Si₀.₅Ge₀.₅(100)-(2×1) surface, each dimer atom capped by one F, etch step F(g) → F (on its neighbour Si), with the surface's Si-Si parted (the first reaction of F• near the Ge-Si back bond of (*Ge)(*Si)(*SiF)GeF), near the site: one Si atom starts bonded to Si at 2.34, Si at 2.37, Si at 2.37, Ge at 2.40 Å, 1.22 nm² cell | HSE06-D3(BJ)//r2SCAN+rVV10 (remark: not checked against measurements; one random arrangement of the alloy) | energy of the product relative to the separated reactants -3.15 eV